DFT results

Q: What does HSE06 give for Hg2PbS3 [#164] (remark: doubtful: it includes the strain energy of another functional's geometry)?
A: The formation energy is -0.18 eV/atom.

Task: estimate the r²SCAN result for Ni5AgIn9 [P31m] (+1% biaxial strain in the (0001) plane).
Answer: average DOS within approximately ±0.4 eV of the Fermi level 0.303 states/eV per atom and mean in-plane stress (negative in compression) 1.860 GPa

Task: estimate the HSE06 result for Sc4In3Te [Cmmm] (remark: doubtful: it includes the strain energy of another functional's geometry).
Answer: formation energy -0.48 eV/atom

Task: estimate the PET-OMat-S (machine-learned potential) result for Li2PbGeS3Se [Cc].
Answer: G_Hill 17.46 GPa, VRH Young's modulus 41.97 GPa, highest zone-center phonon frequency of the computed cell 377.6 cm-1, configurational energy relative to the ordered Cm structure containing 50% unlike pairs 1.081 meV atom⁻¹, Poisson's ratio from the Hill-averaged bulk and shear moduli 0.202 and longitudinal sound velocity vl (polycrystalline) 3.277 km/s

Q: What does PBEsol give for AlCo [#62]?
A: The volume is 11.7 Å³ per atom.

Q: What does r2SCAN-L give for ReCo2Ge [#225]?
A: The total magnetic moment per atom is 1.21 μ_B/atom.

Q: What does r²SCAN give for Y3HfZn2Al6 [#160]?
A: The average DOS within approximately ±0.4 eV of the Fermi level is 0.558 states/eV per atom.

Task: estimate the r²SCAN result for Li2WF6 [#163].
Answer: configurational energy relative to the ordered P-31m structure containing 67% unlike pairs 47.05 meV atom⁻¹

Q: What does PBEsol give for Sc3RhIr2Ge3 [Amm2] (on the lattice of Sc3RhCo2Ge3)?
A: The average DOS within approximately ±0.2 eV of the Fermi level is 0.324 states/eV per atom.

Task: estimate the mBEEF result for AuAg2Te2 [#12] (-1.2% (010) biaxial strain).
Answer: average DOS within approximately ±0.2 eV of the Fermi level 0.257 states/eV per atom

Q: What does HSE06 give for C6H18Cr2N12 [#148] (under 1 GPa)?
A: The CBM effective mass is 2.69 m_0.

Task: estimate the SevenNet-0+D3(BJ) (machine-learned potential) result for GaSF [#38].
Answer: formation energy -1.35 eV/atom

Task: estimate the LDA result for Sc9Al3N2 [#164] (under 16 GPa) (remark: doubtful: the average over energy may be far from the value at the Fermi level itself, and can even change the other way).
Answer: average DOS within approximately ±0.4 eV of the Fermi level 0.675 states/eV per atom

Q: What does DD-r2SCANH give for C24H16S2 [P21/c]?
A: The calculated Eg^dir is 3.440 eV.

Q: What does HSE06 give for stannite Cu2HgSnTe4 ([001] axis strained uniaxially by +2.4%)?
A: The calculated Eg is 0.32 eV.

Q: What does sX-LDA give for MgTaCu4 [#216]?
A: The average DOS within approximately ±0.2 eV of the Fermi level is 0.540 states/eV per atom.